Relaxed structures from a DFT study of the aqueous half-reaction [PtCl(OH)4(H2O)]⁻ + 2 H⁺ + 2 e⁻ ⇌ [PtCl(OH)2(H2O)]⁻ + 2 H2O

They can include metastable forms and fragments. Learned potentials proposed many of the starting structures.

A dissolved species (1 Cl, 4 H, 3 O and 1 Pt atoms, charge -1, singlet), relaxed in B3LYP-D4 in a continuum of water:
9
pbc="F F F"
Pt -0.009 0.182 -0.179
Cl -0.255 -0.684 -2.356
O -0.791 -1.609 0.646
O 0.702 1.92 -0.845
O 0.183 0.877 1.716
H 0.749 1.852 -1.811
H -0.147 -2.048 1.229
H 0.561 1.767 1.651
H -0.993 -2.258 -0.051

A dissolved species (1 Cl, 4 H, 3 O and 1 Pt atoms, charge -1, singlet), relaxed in B3LYP-D4 in a continuum of water:
9
pbc="F F F"
Pt 0.13 0.141 0.161
Cl 0.505 2.295 -0.719
O -0.238 -1.718 0.882
O 1.625 0.304 1.468
O -1.507 -0.129 -1.162
H 2.046 1.162 1.307
H 0.427 -1.889 1.565
H -1.655 0.672 -1.694
H -1.334 -0.837 -1.808

A dissolved species (1 Cl, 4 H, 3 O and 1 Pt atoms, charge -1, singlet), relaxed in B3LYP-D4 in a continuum of water:
9
pbc="F F F"
Pt 0.235 -0.068 0.169
Cl 2.104 1.333 0.49
O 1.3 -1.706 0.561
O -1.007 1.607 -0.22
O -1.395 -1.237 -0.117
H 2.209 -1.414 0.728
H -0.562 2.286 -0.758
H -1.799 1.352 -0.725
H -1.085 -2.154 -0.129

A dissolved species (1 Cl, 4 H, 3 O and 1 Pt atoms, charge -1, singlet), relaxed in B3LYP-D4 in a continuum of water:
9
pbc="F F F"
Pt 0.318 0.086 0.199
Cl 2.182 1.096 1.093
O 1.402 -0.836 -1.258
O -1.394 -0.875 -0.595
O -0.919 0.929 1.582
H -0.382 1.501 2.15
H -2.201 -0.349 -0.451
H 2.324 -0.557 -1.161
H -1.329 -0.995 -1.559

A dissolved species (1 Cl, 2 H, 2 O and 1 Pt atoms, charge -1, singlet), relaxed in B3LYP-D4 in a continuum of water:
6
pbc="F F F"
Pt 0.135 0.09 -0.819
Cl 1.97 0.788 -2.093
O 1.056 -0.12 0.885
O -1.56 -0.539 0.062
H 0.364 -0.455 1.484
H -1.966 0.236 0.481

A dissolved species with 12 outer waters (1 Cl, 28 H, 15 O and 1 Pt atoms, charge -1, singlet), relaxed in B3LYP-D4 in a continuum of water:
45
pbc="F F F"
Pt 0.961 0.616 -0.031
Cl 2.458 2.326 -0.669
O 2.522 -0.53 0.507
O -0.739 1.662 -0.656
O -0.314 -0.85 0.564
H 3.33 -0.013 0.367
H -0.55 2.601 -0.934
H -1.083 1.177 -1.481
H 0.17 -1.673 0.771
O 2.45 -1.684 2.914
H 2.517 -1.187 2.052
H 1.904 -1.106 3.495
O 0.768 -3.356 1.56
H 1.364 -2.836 2.157
H 0.047 -3.662 2.13
O -1.385 -0.165 2.839
H -0.97 -0.468 1.962
H -1.99 -0.877 3.098
O -0.067 4.172 -1.309
H 0.89 3.979 -1.259
H -0.229 4.387 -2.241
O -1.549 0.241 -2.689
H -1.984 -0.452 -2.129
H -0.707 -0.182 -2.994
O -2.507 -1.515 -0.834
H -3.249 -1.023 -0.415
H -1.703 -1.284 -0.29
O 0.817 -0.007 4.446
H 0.596 -0.362 5.32
H -0.025 -0.062 3.925
O 2.169 1.582 -3.784
H 2.325 1.845 -2.853
H 3.056 1.521 -4.173
O 2.237 -2.285 -1.549
H 3.113 -2.565 -1.851
H 2.408 -1.668 -0.787
O 0.845 -0.854 -3.516
H 1.365 -0.027 -3.637
H 1.326 -1.354 -2.817
O -4.536 0.017 0.37
H -3.931 0.724 0.715
H -5.091 0.46 -0.288
O -2.696 1.781 1.36
H -2.041 1.798 0.628
H -2.291 1.158 2.007

A dissolved species with 12 outer waters (1 Cl, 28 H, 15 O and 1 Pt atoms, charge -1, singlet), relaxed in B3LYP-D4 in a continuum of water:
45
pbc="F F F"
Pt 0.478 -0.187 1.505
Cl 2.396 1.167 1.612
O 1.442 -1.671 2.464
O -0.573 1.227 0.39
O -1.217 -1.325 1.512
H 2.206 -1.299 2.931
H 0.05 1.84 -0.093
H -1.018 0.727 -0.36
H -1.085 -2.051 2.149
O 2.382 0.651 -2.505
H 1.928 1.39 -2.041
H 3.066 0.335 -1.875
O -1.028 1.42 4.073
H -1.846 1.066 3.653
H -0.33 1.057 3.492
O 0.98 2.707 -1.203
H 1.543 3.39 -0.81
H 0.386 3.172 -1.852
O -3.007 -1.979 -0.319
H -3.855 -1.676 0.037
H -2.336 -1.775 0.399
O 4.021 -0.491 -0.531
H 4.985 -0.427 -0.454
H 3.661 0.046 0.209
O 2.31 -2.702 0.013
H 3.019 -2.06 -0.2
H 1.999 -2.407 0.904
O -3.107 0.192 2.648
H -3.423 0.791 1.955
H -2.418 -0.379 2.197
O -1.52 -0.144 -1.672
H -2.186 -0.778 -1.307
H -0.71 -0.699 -1.834
O -2.064 1.534 -3.732
H -3.025 1.634 -3.81
H -1.927 0.885 -2.994
O -0.706 3.781 -3.018
H -1.329 4.406 -2.617
H -1.256 2.999 -3.283
O 0.758 -1.549 -2.108
H 1.34 -0.773 -2.299
H 1.176 -1.977 -1.328
O -0.357 -3.238 3.599
H 0.414 -2.701 3.258
H -0.217 -4.129 3.245
